When the gas-phase conversion of SiHCl3 to PH2SiHCl2 via protonolysis by PH3 with release of HCl is calculated with PW6B95-D3(BJ)//ωB97X-D3(BJ) (remark: the same calculation in ωB97M-V missed its lab check on activation energies), the activation enthalpy at 298 K (from separated reactants, singlet path) is 156.4 kJ/mol.